Calculated properties

According to DFT-LDA, Al2Ga2P3As in Cm has a Ga$_{4}$P$_{3}$As–Al$_{4}$P$_{3}$As mixing energy (Cm endmembers as reference) of 6.936 meV per atom.